{"compound": "IrPdRhS4", "space_group": "Imma, No. 74", "method": "r2SCAN", "real part ε_1 of the complex permittivity for 633 nm light": 10, "imaginary part of the dielectric function at 633 nm": 13}
{"compound": "Au4HfPd", "space_group": "C2/m, No. 12", "method": "r2SCAN", "plasma frequency ω_p [eV]": 3.82, "r.m.s. Fermi speed [×10⁵ m/s]": 5.65, "ρ_0 × λ [×10⁻¹⁶ Ω m²]": 20.9, "minimum plasma frequency [eV]": 3.58, "largest principal value of ω_p [eV]": 3.96, "resistivity–mean free path product along the best axis [×10⁻¹⁶ Ω m²]": 19.4}